{"compound": "monoclinic Ag5Co2F12", "space_group": "C2/m, no. 12", "method": "r2SCAN+U", "spacing between the uppermost valence band and the next one of like spin [eV]": 0.19}
{"compound": "tetragonal Mg4PdAl", "space_group": "I422, no. 97", "method": "r2SCAN", "ε″ (interband, 3 eV)": 7.1, "ε″ (interband, 5 eV)": 2.5}